Computed values

| Formula | Symmetry | Theory | Bulk modulus B_0 [GPa] |
|---|---|---|---|
| HfZrS2Te2 | P3m1, #156 | PBE+D3(BJ) | 33 |